Simulation summary

Crystal	Space group	System	Theory	Remark	Highest optical phonon frequency at Γ [cm⁻¹]
Al3PAsSb	C2221	pressure: 3 GPa	DFT-PBEsol	without LO-TO splitting	440